DFT results

LiCr(TeO3)2 (P21), (100) surface / r2SCAN+U / surface energy: 0.93 J m⁻²
AuY3O (#63) / r²SCAN / shear modulus: 43 GPa / Young's modulus E: 111 GPa
iron ditelluride (#205) / r²SCAN / shear modulus: 37 GPa / Young's modulus E: 82 GPa
LiAl2VN4 (Pmn21), (010) surface / r²SCAN / surface energy: 1.99 J m⁻²
TiPt2CuO7 (#2) / r2SCAN+U / incompressibility: 184 GPa
olivine iron germanium sulfide / time-dependent r2SCAN / main peak position of the TDDFT energy-loss function: 20.3 eV
Cd2TeS (P-4m2), (201) surface / r²SCAN / surface energy: 0.39 J m⁻²
GeSeS (#59) / r2SCAN+D4 with independent particles and HSE06's gap, where absorption reaches 1 per μm (remark: by direct transitions alone, 0.73 eV above the indirect gap) / absorption onset (α = 1 μm⁻¹): 1.77 eV